r²SCAN gives CaReB4 (No. 55) a density of 7.24 g/cm^3, an E_compound − E_competing phases of -18 meV/atom and a cohesive energy (E_coh) of 6.18 eV per atom.
r2SCAN+rVV10 predicts that LiNi4Al8 (I4/mmm) has a relative area of the {001} form in the equilibrium morphology of 0.1 %.